{"formula": "Ti₂SSeTe₂", "sg": "P3m1, No. 156", "case": "at the lattice parameters of Hf₂SSeTe₂", "xc": "PBE+D3(BJ)", "remark": "doubtful: the result may have an error that comes from the set-up or the analysis", "average distance from the Ti site to its first coordination shell [angstrom]": 2.610}